{"formula": "h-BN", "sg": "P63/mmc", "case": "C on B's site next to a vacancy of N, at the measured lattice, charge +1, spin 1/2, about C2v symmetry, nucleus: B with 2 N at 1.42 to 1.47 Å, 2.66 Å from the atom with the most spin, mean of 2 alike", "xc": "r2SCAN on HSE06 geometries", "remark": "in a test radical the isotropic part was over 25% off the all-electron value", "isotropic ¹¹B hyperfine coupling a [MHz]": 119, "axial ¹¹B hyperfine coupling b (A∥ = a + 2b) [MHz]": 8.65}